Computed values

Formula, Space group, System, measured, Theory, Remark, Surface energy σ [J/m^2]
YScNi2Zn, Imm2, "(010) surface, 10.4 Å film", -, hybrid DFT (HSE06), doubtful: it includes the strain energy of another functional's geometry, 1.51
(11-20)-oriented trigonal BaBi2Li2Sr surface, P-3m1, slab thickness = 4.9 Å, -, hybrid DFT (HSE06), -, 0.53
(0001)-oriented hexagonal MoPd3Pt3 surface, P6_3/m, slab thickness = 11.2 Å, -, r²SCAN+rVV10, -, 2.20
(100)-oriented tetragonal MnNb8 surface, I4/mmm, slab thickness = 14.5 Å, -, r²SCAN+rVV10, -, 2.72
(100)-oriented tetragonal IrRh3 surface, I4/mmm, slab thickness = 5.7 Å, -, PET-MAD-S 1.6 (machine-learned potential), -, 2.70
(11-20)-oriented rhombohedral BiInTe2 surface, R-3m, slab thickness = 9.0 Å, -, DFT (r2SCAN), -, 0.28
Pt2Au3Ag2, C2/m, "(001) surface, 17.0 Å film", -, DFT (PBEsol), -, 1.21
(010)-oriented monoclinic aluminum oxide surface, P2_1/c, slab thickness = 6.0 Å, Al2O3 (phase not stated): mean surface energy = 0.905 J/m² (face), rSCAN, doubtful: it includes the strain energy of another functional's geometry, 1.22
(100)-oriented tetragonal PdTa8 surface, I4/mmm, slab thickness = 14.4 Å, -, DFT (r2SCAN), -, 3.33
(11-20)-oriented rhombohedral CaScSe2 surface, R-3m, slab thickness = 3.9 Å, -, hybrid DFT (HSE06), doubtful: it includes the strain energy of another functional's geometry, 0.74
MnCoPtAl, F-43m, "(110) surface, 6.3 Å film", -, SevenNet-0 (machine-learned potential), -, 1.54
(001)-oriented orthorhombic AuMgSr surface, Pnma, slab thickness = 17.8 Å, -, SevenNet-0 (machine-learned potential), -, 0.41
(010)-oriented monoclinic MgRb2Se4Zn2 surface, C2/m, slab thickness = 4.0 Å, -, PET-OMat-S (machine-learned potential), -, 0.29
(10-11)-oriented rhombohedral AuRh2Y4 surface, R-3m, slab thickness = 12.4 Å, -, DFT (PBEsol), -, 1.29
CaLa3Pt2, Pmc21, "(110) surface, 8.6 Å film", -, hybrid DFT (HSE06), doubtful: it includes the strain energy of another functional's geometry, 0.79
(001)-oriented cubic Al2CTa3 surface, P4_132, slab thickness = 5.3 Å, -, WC, doubtful: it includes the strain energy of another functional's geometry, 3.00